Computed values

| Compound | Symmetry | Functional | Conduction-band effective mass [m_e] | observed |
|---|---|---|---|---|
| As$_2$Se$_3$ | C2/m | GLLB-SC | 0.17 | As2Se3 (phase not stated): electron mass = 0.36 m_e |